We ran HSE06 with spin-orbit coupling on Cs2LiYBi2 [P-4m2] and found that its computed band gap is 1.48 eV.
When Sm3GaO6 [#36] is calculated with HSE06 hybrid DFT (remark: 4f levels left out), the computed band gap is 5.34 eV.